Calculated properties

Q: What does r2SCAN+rVV10 give for P6/mmm NbB2(0001) on P-3m1 CaZn2P2(0001)?
A: The shortest distance across the interface is 2.57 Å and the interface dipole (ID) is 0.732 eV.

Task: estimate the r2SCAN+rVV10 result for a TmTl(100) [Pm-3m]/Al2O3(100) [C2/m] stack.
Answer: shortest distance across the interface 2.30 Å and interface dipole (ID) 1.03 eV

Q: What does r2SCAN+rVV10 give for a Pt(100) [Fm-3m]/ZnO(10-10) [P6_3mc] stack?
A: The shortest distance across the interface is 2.08 Å and the interface dipole (ID) is 0.662 eV.

Q: What does r2SCAN+rVV10 give for F-43m BAs(110) on Pn-3m SiC2N4(110)?
A: The shortest distance across the interface is 1.45 Å and the interface dipole (ID) is 0.335 eV.

Q: What does r2SCAN+rVV10 give for a Mo5Si3(110) [I4/mcm]/InP(110) [F-43m] stack?
A: The shortest distance across the interface is 2.31 Å and the interface dipole (ID) is -0.0993 eV.

Task: estimate the r2SCAN+rVV10 result for Im-3m Na(110) on Cmcm ZrSi2(010), fit 4.
Answer: shortest distance across the interface 2.80 Å and Φ(film) − Φ(substrate) -2.51 eV

Q: What does r2SCAN+rVV10 give for a HfC(100) [Fm-3m]/HfO2(100) [Pca2_1] stack?
A: The shortest distance across the interface is 2.09 Å and the interface dipole (ID) is -1.28 eV.

Q: What does r2SCAN+rVV10 give for a Fe3Si(110) [Fm-3m]/AgInS2(110) [I-42d] stack?
A: The shortest distance across the interface is 2.26 Å and the interface dipole (ID) is 0.0731 eV.

Task: estimate the r2SCAN+rVV10 result for an In(101) [I4/mmm]/SrCuAs(0001) [P6_3/mmc] stack.
Answer: shortest distance across the interface 2.68 Å and interface dipole (ID) 1.85 eV

Q: What does r2SCAN+rVV10 give for a LaRh(010) [Cmcm]/AgGaSe2(110) [I-42d] stack?
A: The shortest distance across the interface is 2.39 Å and the interface dipole (ID) is -1.77 eV.

Q: What does r2SCAN+rVV10 give for an Al(110) [Fm-3m]/Cu2ZnSiS4(010) [Pmn2_1] stack?
A: The shortest distance across the interface is 2.38 Å and the interface dipole (ID) is -0.356 eV.

Q: What does r2SCAN+rVV10 give for Pnma LaAsTe(001) on Fd-3m Si(100)?
A: The shortest distance across the interface is 2.57 Å and the interface dipole (ID) is -0.932 eV.